As measured, HfO2 (phase not stated) has a band gap of 5.6 eV (approximate, gate dielectric). We ran DFT-PBEsol on the (100) face of HfO<sub>2</sub> (space group P4<sub>2</sub>/nmc) (19.7 Å film) and found that its theoretical energy band gap is 3.85 eV.